DFT results

The reaction BuNH2 → C4H10N* + H* (by N-H scission, opening one of the surface's Si-N bonds; BuNH2 = butylamine) on a-Si3N4 with 4.3 NH2/nm² and 4.3 NH/nm² (1.16 nm² supercell) was studied in HSE06-D3(BJ)//r2SCAN+rVV10 (remark: not checked against measurements; its edge-sharing tetrahedra may be unusually reactive; one patch of a glass that a learned potential made; the slab has a lower form), where its ΔEr for forming the adsorbed products from the non-interacting reactants equals -0.65 eV.

Within HSE06, interstitial Re in diamond cubic Si in Fd-3m (charge -1, spin 1, about Td symmetry, nucleus: Re with 10 Si at 2.46 to 2.71 Å, part of the defect and with the most spin) (remark: sensitive to the k-mesh) is found to have a local spin population from Voronoi analysis of 0.596 electrons, a site-projected net spin of s character (PAW sphere) of 0.008 electrons, a p-projected spin magnetization within the atom's PAW sphere of 0.005 electrons and an integrated d spin density inside the atomic PAW sphere of 0.570 electrons.

Within LAK on r2SCAN geometries, an O atom (bonded to 1 Ga and 2 Zn; 3.38 Å from the defect) at an O vacancy (charge +2; the missing O was bonded to 2 Ga and 1 Zn; nearest metals Zn at 2.6 Å, Ga at 2.9 Å, Ga at 3.0 Å, Ga at 3.1 Å and Ga at 3.2 Å) in amorphous Ga-Zn oxide (Ga:Zn = 2:1) (remark: such values missed their lab check; a learned potential made the glass) is found to have a ¹⁷O quadrupole coupling C_Q (eQV_zz/h) of 4.55 MHz.

A hydrogen interstitial defect (H_{i}) in corundum (Al2O3) (charge state -1, free-carrier scattering neglected, defect concentration 1 × 10²⁰ cm⁻³) was studied in r2SCAN + T-matrix and Boltzmann transport (remark: this method missed its lab check on dopants that give free carriers; the defect's scattering is probably a little low), where its mean phonon-defect scattering rate τ⁻¹ at 2 THz from the force-constant perturbation VK alone equals 0.72 ns⁻¹, its mean phonon-defect scattering rate τ⁻¹ at 3 THz from the force-constant perturbation VK alone equals 3.8 ns⁻¹, its mean phonon-defect scattering rate τ⁻¹ at 4 THz from the force-constant perturbation VK alone equals 12 ns⁻¹, its mean phonon-defect scattering rate τ⁻¹ at 6 THz from the force-constant perturbation VK alone equals 110 ns⁻¹, its mean phonon-defect scattering rate τ⁻¹ at 8 THz from the force-constant perturbation VK alone equals 120 ns⁻¹ and its mean phonon-defect scattering rate τ⁻¹ at 12 THz from the force-constant perturbation VK alone equals 140 ns⁻¹.

Scandium incorporated on the aluminum sublattice (ScAl) in B2 NiAl in Pm-3m was studied in PBEsol (remark: not checked against measurements), where its relaxation volume ΔV_rel equals 6.9 Å3, its slope of the defect formation energy versus biaxial strain in the (001) plane (tensile positive) equals -51 meV/% and its dE_f/dε (uniaxial stress ∥ [100], tensile ε > 0) equals -16 meV/%.

ScOs2 in P63/mmc was studied in PBEsol + Boltzmann transport (remark: the same calculation in r2SCAN missed its lab check; the mean free path is too short for Boltzmann transport to be reliable), where its ρa(295 K), phonon-limited equals 87.5 μΩ cm, its electrical resistivity due to phonon scattering at 295 K, current along c equals 30.9 μΩ cm and its ρph,avg at 295 K (average over directions) equals 54.4 μΩ cm.

An O atom (bonded to 4 In at 2.08 to 2.54 Å) in amorphous In-Ga mixed oxide with a molar In-to-Ga ratio of 3:1 (undefected host, quenched structure no. 4) was studied in HSE06 on r2SCAN geometries (remark: such values missed their lab check; a learned potential made the glass), where its ¹⁷O quadrupole coupling C_Q (eQV_zz/h) equals -2.18 MHz.

Within rev-vdW-DF2, C2H4 adsorbed on Si-terminated ZrSi2(021) (axes c < a < b) (remark: this method missed its lab check) is found to have an E_ads (negative if bound) of -1.25 eV and an energy of formation from CH4(g) and H2(g) of 1.10 eV.